DFT results

A free-standing 2D crystal of TaO₂I (No. 63) (1L) was studied in SevenNet-0+D3(BJ) (machine-learned potential), where its ΔH_f equals -2.22 eV/atom.